At the r2SCAN level, Si grain boundary diffusion along the Σ9 (221)[11̄0] symmetric tilt boundary in fcc Al (remark: this method missed its lab check) shows a migration barrier of the pair of substitutional Si and a vacancy on Al sites (along [1-10]) of 0.35 eV, a migration barrier of the pair of substitutional Si and a vacancy on Al sites (along [11-4]) of 0.63 eV, a migration barrier of the Si interstitial or interstitialcy (along [1-10]) of 0.54 eV and a migration barrier of the Si interstitial or interstitialcy (along [11-4]) of 1.01 eV.
According to PBEsol ΔSCF on r2SCAN+rVV10 geometries, a C atom (in C6H20GeHfN3O3; bonded to 3 H and N; one of 6 alike) of the adsorbed product of the step Ge-O-H* + Hf(NMe2)4 → Ge-O-Hf(NMe2)3* + HNMe2 (earlier: GeCl4 binds at O-H and loses Cl as HCl, then H2O replaces the grafted group's Cl with OH, releasing HCl (three times)) on α-cristobalite SiO2(101) with 4.9 single silanols per nm² (coverage 0.61 per nm²) (remark: its lab check passed, but had no case like this; the product may have lower forms) has a core-level C 1s binding energy (from the vacuum level of the adsorbate-free surface, calibrated to one measured line) of 290.57 eV.
At the r2SCAN level, GaAs [F4̄3m, no. 216] (under uniaxial tension along [100], all other stress components relaxed) (remark: not checked against measurements) shows an engineering tensile strain at the peak stress of 32.5 %.
At the r2SCAN on HSE06 geometries level, V_N in sinoite (Si₂N₂O) (charge +2, spin 1/2, about C1 symmetry, nucleus: N with 3 Si at 1.69 to 1.74 Å, 1.69 Å from the atom with the most spin) (remark: this charge is never the stable one) shows a quadrupole coupling eQVzz/h of ¹⁴N of -2.11 MHz and a net spin on the atom (in its Voronoi cell) of 0.054 electrons.
According to r2SCAN+rVV10, the reaction SiH3Cl(g) → SiH3* + Cl* (dissociative adsorption) at two bonded surface atoms (bare Ge and bare Ge) on Ge(110) with H termination away from the reaction site (surface cell area 1.36 nm²) (remark: not checked against measurements) has an adsorption energy before reaction (negative if bound) of -0.37 eV and a reaction energy (from the separated reactants to the product) of -1.60 eV.
At the transition-state theory on HSE06-D3(BJ)//r2SCAN+rVV10 level, MoCl5 adsorbed on a full inhibitor layer of butanethiol (bound by BuSH + OH* → C4H9S* + H2O; 4.1 per nm²) on native oxide of molybdenum, modeled as amorphous MoO₃ with 4.1 OH per nm² (1.46 nm² surface unit cell) (remark: not checked against measurements; one patch of a glass that a learned potential made; with estimated vibrations) shows a Arrhenius activation energy of molecular desorption (400 °C) of 0.75 eV, a log10 of the rate constant of molecular desorption in s⁻¹ (250 °C) of 9.3, a log10 of the rate constant of molecular desorption in s⁻¹ (400 °C) of 10.9 and a log10 of the rate constant of molecular desorption in s⁻¹ (550 °C) of 11.9.
At the transition-state theory on HSE06-D3(BJ)//r2SCAN+rVV10 level, MoO2Cl2 adsorbed on a full inhibitor layer of 3-hexyne (bound by hexyne + H* → C6H11*; 2.7 per nm²), less one molecule per cell, on amorphous TiO2 with 4.1 OH per nm² (1.46 nm² cell) (remark: not checked against measurements; one patch of a glass that a learned potential made; with estimated vibrations) shows a Arrhenius activation energy of molecular desorption (400 °C) of 1.02 eV, a log10 of the rate constant of molecular desorption in s⁻¹ (250 °C) of 7.7, a log10 of the rate constant of molecular desorption in s⁻¹ (400 °C) of 9.9 and a log10 of the rate constant of molecular desorption in s⁻¹ (550 °C) of 11.3.
According to HSE06, the C_O–Liᵢ complex in monoclinic Ga₂O₃ (lowest-energy configuration for each charge state) (remark: its two charges lie on unlike sites or axes; not checked against measurements) has a transition level above valence band (+1/-1) of 3.32 eV, a pressure coefficient of the transition level's height above the valence band (+1/-1) of 13 meV/GPa and a pressure coefficient of the transition level's depth below the conduction band (+1/-1) of 34 meV/GPa.
At the RPBE//r2SCAN+rVV10 level, cubic TaN(100) + 7.8 F/nm² (adsorbed on the bare surface) (surface unit cell of 0.77 nm²) (remark: r2SCAN+rVV10's magnetism here may be an artefact; the starting surface has a lower form) shows a work function of 6.05 eV and a change in work function from the unmodified surface of 3.11 eV.
According to RPBE, TiN [Fm3̄m, no. 225] ((110)[11̄0] shear loading, all other σij = 0) (remark: past the first instability in r2SCAN) has a true shear stress (at 14% shear strain) of 23.6 GPa, a true shear stress (at 17.5% shear strain) of 25.3 GPa, a true shear stress (at 21% shear strain) of 25.4 GPa and a true shear stress (at 24.5% shear strain) of 24.5 GPa.
At the r2SCAN level, Li_Al in AlN (lowest-energy configuration for each charge state) (remark: not checked against measurements) shows a lowest principal value of the elastic dipole (positive if it expands the crystal) (charge -1, Fermi level at the valence band top) of -5.5 eV, a middle principal value of the elastic dipole (positive if it expands the crystal) (charge -1, Fermi level at the valence band top) of 10.1 eV and a highest principal value of the elastic dipole (positive if it expands the crystal) (charge -1, Fermi level at the valence band top) of 10.1 eV.
According to ωB97M-V//ωB97X-D3(BJ), gaseous Cr(CO)2⁻ (quartet, anion of: dicarbonylchromium) (remark: the doublet is spin-contaminated, so the true gap may differ much; a ground state's spin is unsure; spin-contaminated) has an electronic energy of the doublet relative to the quartet of 0.44 eV.
According to r2SCAN-D4//ωB97X-D3(BJ), gaseous Co(allyl) (name: (allyl)cobalt) (remark: not checked against measurements) has a vertical ionization energy of 6.65 eV, an adiabatic ionization energy of 6.54 eV and a vertical electron affinity of 0.93 eV.
At the PBEsol level, Ti on Si's site in a stack of amorphous SiO2 between Mo(110) electrodes with 1.8 more O per nm² (2.5 Å from the electrode's outer plane at interface 1, at a site bonded to 4 O, 8.9×10¹³ per cm²) (remark: one site in one model; includes another atom's leaving its site; includes a wider rearrangement of the stack; not checked against measurements) shows a formation energy at the electrode's Fermi level (against hcp Ti and Si) of -1.81 eV.
According to r2SCAN+rVV10, the ligand transfer F* + AlCl(CH3)2 → Cl* + AlF(CH3)2, which hands Cl to a top Al atom (originally bonded to 3 O and 3 F; already with 2 Cl in place of as many F) on surface-fluorinated α-Al₂O₃(0001), 15.3 F nm⁻² (surface unit cell of 1.37 nm²) (remark: this method missed its lab check on barriers; a lower path may exist; a surface atom is also pulled from its site; the product has a lower form) has an overall barrier (largest rise from any state to a later one, desorption included) of 2.24 eV.
At the CCSD(T)//ωB97X-D3(BJ) level, the gas-phase dissociation BEt → B + C2H5 (remark: not checked against measurements) shows a bond dissociation energy at 0 K of 3.69 eV.
At the non-spin-polarized r2SCAN+rVV10//rev-vdW-DF2 level, the surface reaction CHCC_ads → CH_ads + C2_ads over Mo(321) (remark: the same calculation in rev-vdW-DF2 missed its lab check; these minima needn't be the lowest) shows a forward barrier from the local minimum just before the transition state of 0.235 eV and a reverse barrier from the local minimum just after the transition state of 0.806 eV.
According to r2SCAN+rVV10, polar orthorhombic (Pca21) Hf0.5Zr0.5O2 with In on 12.5% of the cation sites and Nb on 12.5% of the cation sites (stress-free, one quasi-random Hf12Zr12In4Nb4O64 cell, uniform polarization reversal with oxygen crossing the cation planes, through Pbcm) (remark: this method missed its lab check; real films switch at far lower fields) has an intrinsic coercive field from the path's steepest slope (forward) of 15.8 MV/cm and an intrinsic coercive field from the path's steepest slope (backward) of 14.6 MV/cm.
At the r2SCAN+rVV10 on rescaled rev-vdW-DF2 geometries level, Sb in place of one Si atom 2.7 Å below the Si-terminated IrSi(011) surface (axes b < a < c) (remark: the same calculation in rev-vdW-DF2 missed its lab check on pure metals; reference state: a whole plane shifted sideways, so it may depend on the slab's size) shows a segregation energy (from the like site 4.5 Å deep, negative if this site is favored) of 0.13 eV.
According to r2SCAN, self-trapped holes (a peroxide at charge +2) in amorphous In-Zn oxide (In:Zn = 1:2) (Fermi level at the conduction band minimum, against the perfect film) (remark: a learned potential made the glass; not checked against measurements, and a related check on crystals missed) has a standard deviation over sites at the top of the valence band of the formation energy (charge +2) of 0.27 eV.
According to rev-vdW-DF2, dissociation of adsorbed MoO₂Cl₂ into MoO₂Cl* and Cl* on Si-terminated Mo₅Si₃(110) (remark: the barrier may be too low, as DFT didn't follow the whole path; it probably has a faster way to split) has a Mo-Cl distance in the transition state (breaking bond) of 3.15 Å, a magnitude of the transition state's imaginary frequency (rigid slab) of 50 cm-1, a net Bader charge on the adsorbate in the transition state of -2.34 e and a zero-point correction to the forward barrier of -0.03 eV.
According to r2SCAN+rVV10, W on Mo's site in free-standing monolayer 2H-MoSe2 (remark: a lower bound, as the guest's own compounds aren't counted; not checked against measurements) has a formation energy when neutral (Mo-rich, with W from bcc W) of 0.41 eV and a formation energy when neutral (Se-rich, with W from bcc W) of -1.64 eV.
According to rev-vdW-DF2//r2SCAN+rVV10, SiH3(NMe2) adsorbed on bare Si(100), with buckled dimers (p(2×2)) (coverage 0.85 per nm², intact) (remark: the same calculation in r2SCAN+rVV10 missed its lab check; at best metastable, as a reacted form is lower in r2SCAN+rVV10) has an adsorption energy (negative if bound) of -1.64 eV.
According to r2SCAN ΔSCF on HSE06 geometries, an O atom (bonded to 1 H at 0.97 Å and 2 Si at 1.78 Å; 1.9 Å from the defect's centre; 2.8 Å into the amorphous SiO2 from the interface at the Ga face (0001) of GaN) at a Ga dangling bond (backed by three N) with added H (charge +2; 1.1 Å into the amorphous SiO2 from the interface at the Ga face (0001) of GaN) in a stack of SiO2 on the polar faces of GaN (remark: atoms' shifts narrowly missed their lab check; one small model of the interface; the passivant doesn't stay bonded at the defect; a bond of the stack has broken; the defect has rebonded away from its first site) has a core-level O 1s binding-energy shift (relative to the same atom without the defect) of 4.45 eV.
According to HSE06, NaIrO3 [Cmcm] (r2SCAN structure, axes a < c < b) has a product ρλ of resistivity and mean free path (constant mean free path, along a) of 8.26 ×10⁻¹⁶ Ω m², a product ρλ of resistivity and mean free path (constant mean free path, along b) of 1860 ×10⁻¹⁶ Ω m², a product ρλ of resistivity and mean free path (constant mean free path, along c) of 17.2 ×10⁻¹⁶ Ω m² and a product ρλ of resistivity and mean free path (constant mean free path, from the conductivity's mean over directions) of 16.7 ×10⁻¹⁶ Ω m².
At the scalar-relativistic r2SCAN level, an isolated pair of neutral Ar and Pt atoms (lowest electronic state found, the interaction energy over the bare nuclei's repulsion) (remark: not checked against measurements; lacks spin-orbit coupling, which matters here) shows a screening function (2.8 Å apart) of -2.13e-06.
According to HSE06 on r2SCAN geometries, an O atom (bonded to 3 Ga; 3.99 Å from the defect) at interstitial H (charge -1; as H on metal; nearest metals Ga at 1.6 Å, Ga at 2.2 Å, Ga at 3.0 Å, Zn at 3.1 Å and Zn at 3.3 Å) in gallium zinc oxide (amorphous, 1 Ga per 1 Zn) (remark: such values missed their lab check; a learned potential made the glass; usually not the lowest form at this charge) has a quadrupole coupling C_Q of ¹⁷O of 6.34 MHz.
At the HSE06 level, a vacancy of O next to a vacancy of O in bixbyite In2O3 [Ia-3] (in its lowest form at each charge) (remark: the pair may not be bound; an unsure charge correction; its two charges lie on unlike sites or axes; not checked against measurements) shows a pressure coefficient of the transition level's height above the valence band (+4/+2) of -25 meV/GPa and a pressure coefficient of the transition level's depth below the conduction band (+4/+2) of 62 meV/GPa.
According to optB88-vdW//r2SCAN+rVV10, the reaction Ru(PhEt)(Et-chd) → Ru(PhEt)* + Et-chd (Ru(PhEt)(Et-chd) = (1-ethyl-1,4-cyclohexadiene)(ethylbenzene)ruthenium) on β-phase Si₃N₄(0001) covered by 6.0 OH and 6.0 NH per nm² (1.50 nm² surface unit cell) (remark: not checked against measurements; the slab has a lower form) has a reaction energy (from the separated reactants to the separated products) of 2.08 eV.
At the scalar-relativistic r2SCAN level, an isolated pair of neutral S and Zn atoms (lowest electronic state found, spin-unrestricted) shows a net number of unpaired spins (0.5 Å apart) of 0.00, a net number of unpaired spins (0.6 Å apart) of 0.00, a net number of unpaired spins (0.7 Å apart) of 0.00, a net number of unpaired spins (0.8 Å apart) of 0.00, a net number of unpaired spins (0.9 Å apart) of 0.00 and a net number of unpaired spins (1 Å apart) of 0.00.
At the transition-state theory on optB88-vdW//r2SCAN+rVV10 level, the reaction Ru(EtCp)(dmpd) → C14H19Ru* + H* (by C-H scission; Ru(EtCp)(dmpd) = (2,4-dimethylpentadienyl)(ethylcyclopentadienyl)ruthenium) at a full inhibitor layer of acetic acid (bound by AcOH → C2H3O2* + ½ H2; 7.6 per nm²), less one molecule per cell, on bare Ru(0001) (1.57 nm² cell, gas at 10 Pa) (remark: not checked against measurements; a product has no bond to the surface, and might desorb; assumes that the H is carried off; with estimated vibrations) shows a log10 of the net rate per site in s⁻¹, ignoring competing reactions (150 °C) of -12.3, a log10 of the net rate per site in s⁻¹, ignoring competing reactions (250 °C) of -10.2 and a log10 of the net rate per site in s⁻¹, ignoring competing reactions (350 °C) of -8.7.
At the LAK on r2SCAN geometries level, an O atom (bonded to 1 In, 2 Ga and 1 Zn at 1.90 to 2.47 Å) in a-InGaZnO₄ obtained at a quenching rate of 270 K ps⁻¹ (non-defective cell, melt-quench realization 1) (remark: such values missed their lab check; a learned potential made the glass) shows a quadrupole coupling C_Q of ¹⁷O of 2.44 MHz.